Calculated properties

ruthenium (101̄5) surface with adsorbed CO, 1.35 nm² cell | r²SCAN+rVV10//rev-vdW-DF2 (remark: a forced packing, past saturation) | mean adsorption energy per adsorbate (negative if bound) (17.7 per nm²): -1.41 eV